Calculated properties

With B2GP-PLYP-D3(BJ)//ωB97X-D3(BJ), we obtain for the gas-phase dissociative ionization e⁻ + AlH2(NMe2) → AlH(NMe2) + H⁺ + 2 e⁻ (remark: not checked against measurements) a thermochemical threshold at 0 K of 17.15 eV.
With CCSD(T)//ωB97X-D3(BJ), we obtain for gas-phase ion-pair production with cation rearrangement (e⁻ + RhHCl2 → RhHCl⁺ + Cl⁻ + e⁻) (remark: not checked against measurements; a ground state's spin is unsure) a thermochemical threshold at 0 K of 7.52 eV.
Calculations on the electron-attachment-induced cleavage of vapor-phase VOCl into neutral VCl and the atomic oxygen anion with r2SCAN-D4//ωB97X-D3(BJ) (remark: not checked against measurements) yield a thermochemical threshold at 0 K of 4.97 eV.
Calculations on the gas-phase dissociative ionization e⁻ + GeF4(thf) → GeF4⁺ + THF + 2 e⁻ (thf: tetrahydrofuran) with r2SCAN-D4//ωB97X-D3(BJ) (remark: not checked against measurements) yield a thermochemical threshold at 0 K of 14.95 eV.
Calculations on dissociative electron capture by gaseous LaHCl2 to give LaHCl⁻ and atomic chlorine with CCSD(T)//ωB97X-D3(BJ) (remark: not checked against measurements; spin-contaminated) yield a thermochemical threshold at 0 K of 4.11 eV.
Calculations on the gas-phase dissociative ionization e⁻ + SiCpH3 → SiH3 + Cp⁺ + 2 e⁻ with ωB97M-V//ωB97X-D3(BJ) (remark: not checked against measurements) yield a thermochemical threshold at 0 K of 11.32 eV.
Calculations on the gas-phase dissociative ionization e⁻ + MoCp → Mo + Cp⁺ + 2 e⁻ with CCSD(T)//ωB97X-D3(BJ) (remark: not checked against measurements) yield a thermochemical threshold at 0 K of 10.75 eV.
With PBE0-D3(BJ)//ωB97X-D3(BJ), we obtain for the gas-phase electron–MoCl4I collision process yielding the MoCl4⁺ fragment ion, a neutral I atom and 2 free electrons (remark: not checked against measurements) a thermochemical threshold at 0 K of 9.49 eV.
With B2GP-PLYP-D3(BJ)//ωB97X-D3(BJ), we obtain for the gas-phase dissociative ionization e⁻ + BCl(OMe) → BCl⁺ + OCH3 + 2 e⁻ (remark: not checked against measurements) a thermochemical threshold at 0 K of 13.99 eV.
Calculations on the PH3⁺ + AlH2 + 2e⁻ fragmentation channel of gas-phase AlH2(PH3) under electron impact with ωB97M-V//ωB97X-D3(BJ) (remark: not checked against measurements) yield a thermochemical threshold at 0 K of 10.35 eV.
With B2GP-PLYP-D3(BJ)//ωB97X-D3(BJ), we obtain for O⁻ formation from gaseous WOCl2 by electron-induced ion-pair dissociation, leaving WCl2⁺ (remark: not checked against measurements; a ground state's spin is unsure) a thermochemical threshold at 0 K of 14.44 eV.
With r2SCAN-D4//ωB97X-D3(BJ), we obtain for the gas-phase dissociative electron attachment e⁻ + Ti(OH)3 → Ti(OH)2 + OH⁻ (remark: not checked against measurements) a thermochemical threshold at 0 K of 3.50 eV.
Calculations on the process PdO(g) + e⁻ → Pd(g) + O⁺(g) + 2e⁻ with B2GP-PLYP-D3(BJ)//ωB97X-D3(BJ) (remark: not checked against measurements) yield a thermochemical threshold at 0 K of 15.70 eV.
With CCSD(T)//ωB97X-D3(BJ), we obtain for dissociative ionization of gaseous Ga(AsH3) to Ga + AsH3⁺ + 2 e⁻ by electron impact (remark: not checked against measurements) a thermochemical threshold at 0 K of 9.79 eV.
Calculations on the gas-phase dissociative ionization e⁻ + InMe2(dmp) → InMe2⁺ + dmp + 2 e⁻ (dmp: 3-dimethylaminopropyl) with B2GP-PLYP-D3(BJ)//ωB97X-D3(BJ) (remark: not checked against measurements) yield a thermochemical threshold at 0 K of 9.07 eV.
Calculations on the gas-phase ion-pair formation e⁻ + TaF5(NCMe) → TaF4(NCMe)⁺ + F⁻ + e⁻ (NCMe: acetonitrile) with PBE0-D3(BJ)//ωB97X-D3(BJ) (remark: not checked against measurements) yield a thermochemical threshold at 0 K of 8.88 eV.
With PBE0-D3(BJ)//ωB97X-D3(BJ), we obtain for Cl⁻ formation from gaseous GeCl3(NSi2H6) by electron-induced ion-pair dissociation, leaving GeCl2(NSi2H6)⁺ (remark: not checked against measurements) a thermochemical threshold at 0 K of 7.88 eV.
Calculations on the gas-phase ion-pair formation e⁻ + InMe2(GeH3) → InMe2⁺ + GeH3⁻ + e⁻ with CCSD(T)//ωB97X-D3(BJ) (remark: not checked against measurements) yield a thermochemical threshold at 0 K of 6.89 eV.
With B2GP-PLYP-D3(BJ)//ωB97X-D3(BJ), we obtain for the gas-phase ion-pair formation e⁻ + SiMe(NH2)2 → Si(NH2)2⁺ + CH3⁻ + e⁻ (remark: not checked against measurements) a thermochemical threshold at 0 K of 9.80 eV.
Calculations on the gas-phase ion-pair formation e⁻ + BBr3(NCMe) → BBr2(NCMe)⁺ + Br⁻ + e⁻ (NCMe: acetonitrile) with B2GP-PLYP-D3(BJ)//ωB97X-D3(BJ) (remark: not checked against measurements) yield a thermochemical threshold at 0 K of 6.00 eV.
Calculations on H⁻ formation from gaseous BH(NH2) by electron-induced ion-pair dissociation, leaving B(NH2)⁺ with CCSD(T)//ωB97X-D3(BJ) (remark: not checked against measurements) yield a thermochemical threshold at 0 K of 11.24 eV.
With B2GP-PLYP-D3(BJ)//ωB97X-D3(BJ), we obtain for the process TiCl2Br2(g) + e⁻ → TiCl2Br(g) + Br⁺(g) + 2e⁻ (remark: not checked against measurements) a thermochemical threshold at 0 K of 15.13 eV.
Calculations on the gas-phase dissociative electron attachment e⁻ + SiF3(OSiMe3) → SiF2(OSiMe3)⁻ + F with r2SCAN-D4//ωB97X-D3(BJ) (remark: not checked against measurements) yield a thermochemical threshold at 0 K of 5.05 eV.
Calculations on the gas-phase dissociative ionization e⁻ + AlMe2(NMe3) → AlMe(NMe3)⁺ + CH3 + 2 e⁻ with CCSD(T)//ωB97X-D3(BJ) (remark: not checked against measurements) yield a thermochemical threshold at 0 K of 8.33 eV.
Calculations on the production of NH2⁻ plus SnCl3 by dissociative attachment of a free electron to vapor-phase SnCl3(NH2) with B2GP-PLYP-D3(BJ)//ωB97X-D3(BJ) (remark: not checked against measurements) yield a thermochemical threshold at 0 K of 2.34 eV.
Calculations on the gas-phase dissociative electron attachment e⁻ + MoHF5 → MoF5⁻ + H with B2GP-PLYP-D3(BJ)//ωB97X-D3(BJ) (remark: not checked against measurements) yield a thermochemical threshold at 0 K of -2.16 eV.
With B2GP-PLYP-D3(BJ)//ωB97X-D3(BJ), we obtain for Cl⁻ formation from gaseous GeCl2(NH3) by electron-induced ion-pair dissociation, leaving GeCl(NH3)⁺ (remark: not checked against measurements) a thermochemical threshold at 0 K of 6.87 eV.
Calculations on the gas-phase dissociative electron attachment e⁻ + HfI(NMe2) → Hf(NMe2) + I⁻ with ωB97M-V//ωB97X-D3(BJ) (remark: not checked against measurements) yield a thermochemical threshold at 0 K of 0.65 eV.
With B2GP-PLYP-D3(BJ)//ωB97X-D3(BJ), we obtain for the electron-attachment-induced cleavage of vapor-phase PtOF into neutral PtO and the atomic fluorine anion (remark: not checked against measurements; a ground state's spin is unsure) a thermochemical threshold at 0 K of 0.33 eV.
With ωB97M-V//ωB97X-D3(BJ), we obtain for the gas-phase dissociative electron attachment e⁻ + InCl3(thf) → InCl3⁻ + THF (thf: tetrahydrofuran) (remark: not checked against measurements) a thermochemical threshold at 0 K of -1.24 eV.
Calculations on dissociative electron capture by gaseous MnOBr2 to give MnOBr⁻ and atomic bromine with CCSD(T)//ωB97X-D3(BJ) (remark: not checked against measurements; some of this molecule's thresholds have a large triples correction; spin-contaminated) yield a thermochemical threshold at 0 K of -0.49 eV.
With ωB97M-V//ωB97X-D3(BJ), we obtain for the Si⁻ + Cl channel of DEA to gaseous SiCl (remark: not checked against measurements) a thermochemical threshold at 0 K of 3.19 eV.